Computed values

## orthorhombic MgCdZn$_2$O$_4$ in Amm2
PBE results
bulk modulus: 104 GPa

## NiFe in P4/mmm
MACE-MPA-0 (machine-learned potential) results
volume: 11.5 Å³ per atom

## tetragonal RhCuAl$_4$ in I422, Li incorporated on the Cu sublattice (Li$_{\mathrm{Cu}}$), 1-in-4 replacement
PBE results
density of states within about 0.4 eV of the Fermi level: 0.410 states/eV per atom

## tetragonal ordered In$_{0.25}$Al$_{0.75}$As in I4/mmm, (100) face, d$_{slab}$ = 8.1 Å
PBEsol results
surface energy: 0.54 J/m²

## Hf3SiO8 in P-43m
r2SCAN results
lattice constant a: 4.979 Å
density: 9.301 g/cm³
mean distance to the nearest neighbour: 1.892 Å
mean distance from Hf to its 4 nearest neighbours: 2.048 Å

## monoclinic CdMnTi$_2$O$_6$ in Pc, In incorporated on the Cd sublattice (In$_{\mathrm{Cd}}$), 1-in-4 replacement
LDA results
remark: not the ground state; doubtful: the moment doesn't fit the electron count, so bands are partly filled on this k-mesh
net spin moment of the cell: 20.21 μB
largest spin moment on one atom: 4.679 μB

## Hf2NP in R-3m, (11-20) surface, 3.4 Å film
PBE results
work function: 3.62 eV

## trigonal CSi$_3$ in P3m1, neutral C interstitial (C$_{\mathrm{i}}$), 36-site supercell, μ_Si at the Si-rich limit
LDA results
remark: doubtful: it includes the strain energy of another functional's geometry
formation energy: 0.00 eV

## C14 TaCr$_2$
r2SCAN+SOC results
density of states within about 0.4 eV of the Fermi level: 0.840 states/eV per atom

## SnGe2SiO8 in C2/m
PBE+rVV10L results
computed widest gap near the Fermi level: 2.250 eV
computed gap between filled and empty levels: 2.250 eV

## tetragonal NiBNBi in P4/nmm, 2D form, 1L
LDA results
cleavage energy: 0.51 J/m²

## β-Ga$_2$Se$_3$ in Cc, (010) face, d$_{slab}$ = 18.0 Å
PBE results
ionization energy: 5.45 eV